Computed values

When an ultrathin sheet of As2 Pb1 Si1 is calculated with PBE+D3(BJ) (remark: doubtful), the electron affinity χ is 3.51 eV.
We ran DFT-PBE on an ultrathin sheet of ordered InSe0.5S0.5 (under an in-plane biaxial strain of -1%) (remark: doubtful) and found that its electron affinity χ is 4.59 eV.
When an ultrathin sheet of Ge1 S1 (under an in-plane biaxial strain of -1.2%) is calculated with HSE06@PBE, the electron affinity χ is 2.92 eV.
We ran DFT-PBE on an ultrathin sheet of I1 Tl1 and found that its electron affinity χ is 2.61 eV.
When an ultrathin sheet of Br1 I1 Nb1 O1 (under an in-plane biaxial strain of +1.5%) is calculated with rVV10, the electron affinity χ is 4.57 eV.
We ran HSE06@PBE on an ultrathin sheet of Bi1 Sb1 Se2 Te1 and found that its electron affinity χ is 4.63 eV.
When an ultrathin sheet of Ge1 Se1 is calculated with LAK, the electron affinity χ is 4.04 eV.
We ran DFT-PBE on an ultrathin sheet of In1 S1 Sb1 Te2 (same cell size and shape as BiSbSTe2) (remark: doubtful) and found that its electron affinity χ is 5.34 eV.
We ran SCAN on a sheet of SnZrS4 and found that its electron affinity χ is 6.29 eV.
When a sheet of MoSe2 is calculated with HSEsol, the electron affinity χ is 3.65 eV.
We ran PBE+D3(BJ) on an ultrathin sheet of Bi2 Se1 Te2 (under an in-plane biaxial strain of +1%) (remark: doubtful) and found that its electron affinity χ is 5.03 eV.
We ran MS2 on a sheet of PtSSe (remark: doubtful) and found that its electron affinity χ is 4.76 eV.
When an ultrathin sheet of Ga1 Se1 is calculated with DFT-r2SCAN, the electron affinity χ is 3.58 eV.
We ran SCAN on an ultrathin sheet of Bi1 In1 S3 (same cell size and shape as BiInSe3) (remark: doubtful) and found that its electron affinity χ is 5.21 eV.
We ran DFT-PBEsol on a sheet of PtTe2 and found that its electron affinity χ is 4.06 eV.
We ran DFT-PBE on an ultrathin sheet of ordered ZrSe1.5S0.5 and found that its electron affinity χ is 5.21 eV.